DFT results

Crystal, Space group, System, Theory, Remark, Result, experimental value
hexagonal SnMoS4, "P-6m2, No. 187", -, r²SCAN+D3(BJ), -, lattice constant a 3.375 Å; lattice constant c 12.19 Å, -
cubic tantalum, "Im-3m, No. 229", "(001) facet, 4.9 Å film", DFT (PBEsol), -, surface energy 2.76 J/m2, "Ta (Im-3m): mean surface energy = 2.5 J/m² (solid-vapor, at the melting point)"
AgAl5, C2/m, "Zn substituting for Ag, 1 in 6", DFT (PBEsol), -, substitution energy 0.28 eV, -
CoNiAs2, P-3m1, "(11-20) surface, 5.4 Å film", optB86b-vdW, -, work function 5.05 eV, -
Nb2C, Pnma, "N substituting for C, 1 in 8", PET-MAD-S 1.6 (machine-learned potential), -, substitution energy -1.20 eV, -
triclinic In6Ga6AsP2Sb9, "P1, No. 1", -, DFT (PBEsol), -, energy of formation -0.11 eV/atom, -
trigonal lanthanum yttrium oxide, "P-3m1, No. 164", "N atom occupying an O lattice site (N_O) (next to 4 Y), 1 in 18", HSE06@PBE, -, calculated widest gap near the Fermi level 3.535 eV; calculated gap between filled and empty levels 1.601 eV; net spin moment of the cell 1 μB; largest spin moment on one atom 0.215 μB, -
LuRu2Si2, I4/mmm, "Ni substituting for Si, 1 in 10", PET-OMat-S (machine-learned potential), -, substitution energy 2.27 eV, -
monoclinic Al2TaNbO8, "Cm, No. 8", -, RPBE, doubtful: it includes the strain energy of another functional's geometry, energy of formation -2.68 eV/atom, -
B3 beryllium sulfide, -, -, hybrid DFT (HSE06), -, calculated band gap 4.12 eV, band gap = 5.5 eV
orthorhombic Au3Ag3Sn2, "Amm2, No. 38", "Ni atom occupying an Au lattice site (Ni_Au) (site 2 of 2), 1 in 12", DFT (PBEsol), -, density of states within about 0.4 eV of the Fermi level 0.328 states/eV per atom, -
orthorhombic titanium dioxide, "Pnma, No. 62", "(010) facet, 7.5 Å film", Buckingham (force field), doubtful, surface energy 0.89 J/m2, "TiO2 (rutile, P42/mnm): mean surface energy = 2.2 J/m² (anhydrous surface)"
tetragonal PtCo2NiAl4, "P4/mmm, No. 123", -, DFT (PBE), -, density of states within about 0.4 eV of the Fermi level 0.487 states/eV per atom; energy of mixing from PtNi3Al4 and PtCo3Al4 in the P4/mmm structure 3.938 meV/atom, -
monoclinic VSnTe4, "P2/m, No. 10", "neutral Sn-site vacancy (v_Sn), 24-atom cell", rVV10, -, mean outward shift of the defect site's first shell of neighbours -0.271 Å; largest shift of a host atom 0.610 Å, -
Ga4AlPAs4, Imm2, "(100) surface, 8.0 Å film", HSE06@PBE, "doubtful: the k-points may have missed a band edge, or a crossing of bands", electron affinity 3.77 eV, -
monoclinic Pd2SiGe, "P21, No. 4", -, DFT (PBE), -, density 8.269 g/cm³; mean distance to the nearest neighbour 2.503 Å; lattice constant a 4.967 Å; lattice constant b 4.731 Å; lattice constant c 5.390 Å; β of the conventional cell 96.29 °, -